Computed values

hybrid DFT (HSE06) run on (1 1 0) Hf5CN4 surface [C2/m], slab thickness = 9.1 Å (remark: doubtful: it includes the strain energy of another functional's geometry) finished: surface energy per unit area = 2.8 J m-2
DD-RSH-CAM run on γ-PbGe4O9 finished: calculated largest spacing between adjacent energy levels near the Fermi level = 6.631 eV, calculated energy gap between occupied and unoccupied states = 6.631 eV